Calculated properties

crystal & symmetry & theory & remark & heat of formation [eV atom⁻¹] & measured \\
\hline
GeHf2N4 & Pm, No. 6 & r²SCAN & doubtful: it includes the strain energy of another functional's geometry & -1.12 & - \\
CdSiH3F3 & Pmmm, No. 47 & GGA-PBE & doubtful: it includes the strain energy of another functional's geometry & -1.15 & - \\
potassium calcium lutetium hydride KCaLuH6 & P-6m2, No. 187 & GGA-PBEsol & - & -0.41 & - \\
AsSb3STe5 & R3m, No. 160 & PBE+D3(BJ) & - & -0.12 & - \\
WMoRuB2 & Cmmm & revPBE & doubtful: it includes the strain energy of another functional's geometry & -0.28 & - \\
hafnium titanium oxide HfTiO2 & R-3m, No. 166 & GGA-PBEsol & - & -2.36 & - \\
indium scandium aluminum selenide InSc2AlSe6 & R3, No. 146 & MACE-MPA-0 (machine-learned potential) & - & -1.12 & - \\
In2O3 & C2/m & GGA-PBE & doubtful: it includes the strain energy of another functional's geometry & -1.47 & In2O3 (Ia-3): formation enthalpy -221.3 kcal/mol (298 K) \\
GeBi3SbS7 & P3m1, No. 156 & PET-OMat-S (machine-learned potential) & doubtful: it includes the strain energy of another functional's geometry & -0.28 & - \\
vanadium tungsten sulfide VWS4 & P-6m2, No. 187 & LDA & doubtful: it includes the strain energy of another functional's geometry & -1.05 & - \\
strontium hafnium iron oxide Sr2HfFeO6 & Fm-3m, No. 225 & AM05 & doubtful: it includes the strain energy of another functional's geometry & -2.78 & - \\
In4Ga2PAs5 & C2, No. 5 & GGA-PBE & - & -0.27 & - \\